Simulation summary

Si(111) surface with its remaining dangling bonds terminated by H, reaction NH3(g) → NH2* + H* (dissociative adsorption) at two neighbouring top atoms (bare Si and bare Si), 1.15 nm² cell by transition-state theory on rev-vdW-DF2//r2SCAN+rVV10 (remark: r2SCAN+rVV10 missed its lab check on barriers) => log10 of the rate constant in s⁻¹ from the adsorbed state at 400 °C 10.5, log10 of the rate constant in s⁻¹ from the adsorbed state at 600 °C 11.0, log10 of the rate constant in s⁻¹ from the adsorbed state at 800 °C 11.3, log10 of the rate constant in s⁻¹ from the adsorbed state at 1000 °C 11.5
otherwise H-covered Si0.5Ge0.5(001)-2×1, strained to the lattice of Si (−2.0%), reaction SiH2Cl2(g) → SiH2Cl* + Cl* (dissociative adsorption) at the two atoms of one dimer (bare Si and bare Si), 2.36 nm² cell by transition-state theory on ωB97M-V//r2SCAN+rVV10 (remark: r2SCAN+rVV10 missed its lab check on barriers; one random arrangement of the alloy) => log10 of the rate constant in s⁻¹ from the adsorbed state at 800 °C 11.1, log10 of the rate constant in s⁻¹ from the adsorbed state at 1000 °C 11.2
amorphous SiO2 with 4.1 OH per nm², reaction O-H* + SiH2I2 → O-SiH2I* + HI (first ligand exchange), 1.45 nm² cell by transition-state theory on HSE06-D3(BJ)//r2SCAN+rVV10 (remark: r2SCAN+rVV10 missed its lab check on barriers; one patch of a glass that a learned potential made) => log10 of the rate constant in s⁻¹ from the adsorbed state at 400 °C 3.9